First-principles data

We ran HSE06 on the (110) surface of Sc5Co2 (C2/c) (10.8 Å film) (remark: doubtful: it includes the strain energy of another functional's geometry) and found that its surface energy σ is 1.45 J m-2.

We ran HSE06 on monoclinic ordered InP0.5Sb0.5(010) (Cm) (6.6 Å thin film) and found that its surface energy σ is 0.52 J m-2.

When the (010) surface of Hg3Se2Te (Cc) (20.0 Å film) is calculated with PBEsol, the surface energy σ is 0.19 J m-2.

We ran HSE06 on orthorhombic ordered Mg0.5Zn0.5Te(010) (Pna21) (17.7 Å thin film) and found that its surface energy σ is 0.26 J m-2.

When cubic FeCoAl2(110) (Fm-3m) (4.0 Å thin film) is calculated with HSE06 (remark: doubtful: it includes the strain energy of another functional's geometry), the surface energy σ is 1.34 J m-2.

When the (110) surface of Pb5SnS6 (P2/m) (3.6 Å film) is calculated with PBEsol, the surface energy σ is 0.53 J m-2.

When cubic Au2Al(110) (Fm-3m) (4.2 Å thin film) is calculated with r²SCAN, the surface energy σ is 0.90 J m-2.

When the (100) surface of CaRu2C2 (I4/mmm) (7.5 Å film) is calculated with HISS+SOC (remark: doubtful: it includes the strain energy of another functional's geometry), the surface energy σ is 1.30 J m-2.